Computed values

crystal & case & method & remark & result \\
\hline
bare m-HfO2(001) surface & C atom (bonded to H, 2 C and Ru; one of 4 alike) of intact adsorbed Ru(EtCp)2, coverage 0.95 per nm² & HSE06 ΔSCF on r²SCAN+rVV10 geometries & not checked against measurements; the surface is metastable, as it has a lower form; partly dissociated, with a bond stretched by over 18%; a bond of the surface opens & core-level C 1s binding-energy shift (relative to C bonded to H, 2 C and Ru in gaseous Ru(EtCp)2, a mean over 4 such atoms) 0.53 eV \\
saddle point for F migration into the Co/Si-terminated (110) surface of CoSi2 & the most weakly bound atom of an adsorbed layer of 9.9 F atoms/nm² (8 per cell), with the others left on the surface, between its most stable site on the surface and that up to 2.15 Å deep & rev-vdW-DF2 & the layer reconstructs the surface, and other reconstructions may be lower; the saddle leads to a state with another adatom moved & F vibrational frequency (lower of two transverse modes, frozen lattice) 240 1/cm; higher of the two F vibrational frequencies perpendicular to the path (host atoms fixed) 538 1/cm \\